DFT results

[r2SCAN+rVV10] W3TaSe8 [#25]: D(E) averaged from about 0.4 eV below to about 0.4 eV above EF = 0.259 states/eV per atom
[AM05] Pt2YMg [#225]: D(E) averaged from about 0.4 eV below to about 0.4 eV above EF = 0.444 states/eV per atom
[HSE06 hybrid DFT] Sn4Rh [#142] (remark: doubtful): D(E) averaged from about 0.4 eV below to about 0.4 eV above EF = 0.306 states/eV per atom
[MS0] Ni6SiSb [#123], bismuth incorporated on the antimony sublattice, 1 out of 4: D(E) averaged from about 0.4 eV below to about 0.4 eV above EF = 0.700 states/eV per atom
[r2SCAN meta-GGA] Sn2Te3 [#166], bromine incorporated on the tellurium sublattice (3-fold site), 1 out of 21: D(E) averaged from about 0.4 eV below to about 0.4 eV above EF = 0.453 states/eV per atom
[HISS+SOC] PtYSi [#62], lutetium incorporated on the yttrium sublattice, 1 out of 8: D(E) averaged from about 0.4 eV below to about 0.4 eV above EF = 0.287 states/eV per atom
[GGA-PBEsol] SnNb2Ti [#131], neutral vacancy on the tin sublattice, 32 atoms per supercell (remark: doubtful: the average over energy may be far from the value at the Fermi level itself, and can even change the other way): D(E) averaged from about 0.4 eV below to about 0.4 eV above EF = 1.297 states/eV per atom
[MS-B86bl] Zr2Se [#194]: D(E) averaged from about 0.4 eV below to about 0.4 eV above EF = 0.576 states/eV per atom
[LAK] Hf2Si [I4/mcm]: D(E) averaged from about 0.4 eV below to about 0.4 eV above EF = 0.356 states/eV per atom
[GGA-PBEsol] Ti2W2Co3PtSi8 [C2/m]: D(E) averaged from about 0.4 eV below to about 0.4 eV above EF = 0.576 states/eV per atom
[HISS] NbTa3C [#2], neutral vacancy on the tantalum sublattice (site 2 of 3), 30 atoms per supercell: D(E) averaged from about 0.4 eV below to about 0.4 eV above EF = 0.551 states/eV per atom
[r2SCAN+D3(BJ)-ATM] Ta2Pt3S2Se8 [C2/m]: D(E) averaged from about 0.4 eV below to about 0.4 eV above EF = 0.281 states/eV per atom
[r2SCAN meta-GGA] Zr8C3N5 [#8], neutral vacancy on the carbon sublattice (site 3 of 3), 48 atoms per supercell: D(E) averaged from about 0.4 eV below to about 0.4 eV above EF = 0.262 states/eV per atom
[GGA-PBEsol] Fe4Pt5Ni4 [P-1]: D(E) averaged from about 0.4 eV below to about 0.4 eV above EF = 0.996 states/eV per atom, spin polarization near EF = -40.38 %, maximum local spin moment = 2.901 Bohr magnetons
[MS-PBEl] Cd2Ta3 [#139]: D(E) averaged from about 0.4 eV below to about 0.4 eV above EF = 0.544 states/eV per atom
[HSE06 hybrid DFT] Ta4Cr2C3 [P3m1], neutral Cr interstitial, 36-atom cell: D(E) averaged from about 0.4 eV below to about 0.4 eV above EF = 0.341 states/eV per atom